{"compound": "Al3As2Sb", "space_group": "I-4m2", "method": "LDA", "cell volume per atom [Å^3/atom]": 24.2}
{"compound": "Pb3Zn3SSe5", "space_group": "P3m1", "method": "PBEsol", "formation energy from the elements [eV atom⁻¹]": -0.46}
{"compound": "ScAlO3", "space_group": "R32", "system": "-0.75% biaxial strain in the (10-10) plane", "method": "HSE06", "remark": "doubtful: the step to a band edge, which was taken from another method's bands, may not hold here", "calculated smallest direct gap [eV]": 6.354}
{"compound": "CdIn2SnO6", "space_group": "P-3m1", "method": "rev-vdW-DF2", "cell volume per atom [Å^3/atom]": 13.7}
{"compound": "zinc-blende ZnS", "system": "+2.4% shear strain between [001] and [110]", "method": "PBEsol", "strain energy [meV per atom]": 1.669, "σ_shear [GPa]": 1.164}
{"compound": "NaMoO2", "space_group": "R-3m", "method": "PBEsol", "unit-cell parameter a [Å]": 2.826, "lattice constant c [Å]": 17.74, "density [g cm⁻³]": 6.127, "average nearest-neighbor distance ⟨dNN⟩ [Å]": 2.163, "minimum first-shell coordination distance d_min of O [Å]": 2.122, "d_max from O to its first coordination shell [Å]": 2.286, "lab value": "a = 2.92, c = 17.12 Å (α-NaFeO2 type)"}
{"compound": "Sr2Zr2O3S3", "space_group": "Pmmm", "method": "PBE0@PBE", "calculated smallest direct gap [eV]": 2.973}
{"compound": "Al2ScN3", "space_group": "P3m1", "system": "+3% uniaxial strain along [1-100]", "method": "PBEsol", "harmonic mean of the directional hole effective masses [m0]": 2.543, "strain energy [meV per atom]": 7.048, "uniaxial stress σ (positive in tension) [GPa]": 6.498}
{"compound": "Ba2SnTiO6", "space_group": "P4/mmm", "system": "+1.5% biaxial strain in the (001) plane", "method": "rigid-ion Morse (force field)", "cell volume per atom [Å^3/atom]": 13.6}
{"compound": "Ta2TiSi6", "space_group": "C222", "method": "optB88-vdW", "average DOS within approximately ±0.2 eV of the Fermi level [states/eV per atom]": 0.246}
{"compound": "dolomite (CaMgC2O6)", "system": "-2.4% biaxial strain in the (0001) plane", "method": "PET-OMAD-S (machine-learned potential)", "strain energy [meV per atom]": 7.910, "average of the two in-plane principal stresses (tension taken as positive) [GPa]": -5.043}
{"compound": "ZrMo3Si8", "space_group": "C222", "method": "PBE", "remark": "doubtful: it includes the strain energy of another functional's geometry", "formation energy from the elements [eV atom⁻¹]": -0.41}
{"compound": "rock-salt TaC", "space_group": "Fm-3m", "method": "LDA", "average DOS within approximately ±0.2 eV of the Fermi level [states/eV per atom]": 0.309, "average Fermi velocity [10⁵ m/s]": 9.652}
{"compound": "Al3GaSb2As2", "space_group": "Fmm2", "method": "HSE06@PBE", "calculated bandgap energy [eV]": 1.08}
{"compound": "cubic ThO2", "system": "+1% biaxial strain in the (001) plane", "method": "r2SCAN", "density [g cm⁻³]": 9.839, "average nearest-neighbor distance ⟨dNN⟩ [Å]": 2.437, "minimum first-shell coordination distance d_min of Th [Å]": 2.437, "d_max from Th to its first coordination shell [Å]": 2.437, "εzz (z normal to the (001) plane) [%]": -0.598, "lab value": "unstrained ThO2 (thorianite, cubic, Fm-3m): density = 9.86 g/cm³"}
{"compound": "Co5Pd", "space_group": "Amm2", "method": "SCAN", "average DOS within approximately ±0.4 eV of the Fermi level [states/eV per atom]": 0.807, "spin polarization ratio near the Fermi energy [%]": -68.96, "largest atomic spin magnetic moment [μ_B]": 1.938}
{"compound": "CaPd2P2", "space_group": "I4/mmm", "method": "PBE", "average DOS within approximately ±0.2 eV of the Fermi level [states/eV per atom]": 0.379, "Drude ħω_p (rms average over x, y and z) [eV]": 4.931, "free-carrier plasma energy in the ab plane [eV]": 4.330, "bare c-axis plasma frequency ωp,c [eV]": 5.955, "product of resistivity and electron mean free path, averaged over directions [10⁻¹⁶ Ω m²]": 13.39, "basal-plane resistivity scaling figure of merit (ρ0λ) [10⁻¹⁶ Ω m²]": 16.51}
{"compound": "Y2Re4SiGeC2", "space_group": "Amm2", "system": "-2.4% biaxial strain in the (001) plane", "method": "PBEsol", "remark": "doubtful: the average over energy may be far from the value at the Fermi level itself, and can even change the other way", "average DOS within approximately ±0.2 eV of the Fermi level [states/eV per atom]": 0.521}
{"compound": "L12 LuAl3", "space_group": "Pm-3m", "system": "-1% biaxial strain in the (001) plane", "method": "PBEsol", "cell volume per atom [Å^3/atom]": 17.8}
{"compound": "ordered AlP0.5Sb0.5", "space_group": "R3m", "method": "r2SCAN", "min. optical phonon freq. at Γ (imag. as negative) [cm⁻¹]": 80.48}
{"compound": "FeIr2Ni4Ge", "space_group": "P4/mmm", "system": "-1% biaxial strain in the (100) plane", "method": "PBE", "magnetic moment per atom [Bohr magnetons per atom]": 0.69}
{"compound": "ordered Sn0.25Si0.75", "space_group": "P3m1", "method": "GFN1-xTB (tight binding)", "remark": "without LO-TO splitting", "top zone-centre optical mode [cm⁻¹]": 446}
{"compound": "Sr3ZrTi2O9", "space_group": "P-3m1", "system": "+3% uniaxial strain along [0001]", "method": "SevenNet-0 (machine-learned potential)", "cell volume per atom [Å^3/atom]": 13.2}
{"compound": "BeMnAsCl", "space_group": "Cm", "method": "rev-vdW-DF2", "density [g cm⁻³]": 4.044, "average nearest-neighbor distance ⟨dNN⟩ [Å]": 2.193, "unit-cell parameter a [Å]": 12.45, "b [Å]": 3.649, "lattice constant c [Å]": 6.347, "angle between the a and c axes of the conventional cell [degrees]": 96.78}